r2SCAN gives Ta4Cr2Ge3C3 (C2/c) a Fermi-level density of states g(EF) in the presence of SOC of 0.43 per eV per atom.